Simulation summary

(2×2)-O_hcp/Ru(0001) at θ_O = 0.25, surface Ru atom (bonded to 9 Ru, and to C of the adsorbate; 1.2 Å below the adsorbate-free surface's top heavy atom) beside the adsorbed product of the step Pt(MeCp)Me3 → Pt(MeCp)Me2* + Me*, 0.99 nm⁻² coverage by RPBE ΔSCF on r²SCAN+rVV10 geometries (remark: its lab check passed, but had no case like this; the product may have lower forms) -> Ru 3d5/2 core-level binding energy relative to EF (calibrated against one experimental peak) 279.64 eV, binding energy offset of the ruthenium 3d5/2 photoemission peak from the substrate's own peak -0.35 eV
clean RuAl(110) slab, surface Ru atom (bonded to H, 6 Al and 4 Ru, and to C and Hf of the adsorbate; 0.2 Å above the adsorbate-free surface's top heavy atom) beside reacted HfCp(NMe2)3 (split into C11H22HfN3 (on Al and Ru) and H (on Ru)), 1.00 nm⁻² coverage by PBEsol ΔSCF on r²SCAN+rVV10 geometries (remark: its lab check passed, but had no case like this; its calibration, in a metal, may not carry over; other products may be lower) -> Ru 3d5/2 core-level binding energy relative to EF (calibrated against one experimental peak) 279.33 eV